Calculated properties

With PBEsol ΔSCF on r2SCAN+rVV10 geometries, we obtain for a surface Ru atom (bonded to 9 Ru, and to N of the adsorbate; 0.1 Å above the adsorbate-free surface's top heavy atom; one of 2 alike) beside intact adsorbed SiMe2(NMe2)2 on clean (0001) surface of ruthenium (surface coverage 0.99 nm⁻²) (remark: its lab check passed, but had no case like this) a BE(Ru 3d5/2) relative to the Fermi edge with single-line experimental calibration of 279.81 eV and a XPS chemical shift of Ru 3d5/2 from the substrate component of -0.18 eV.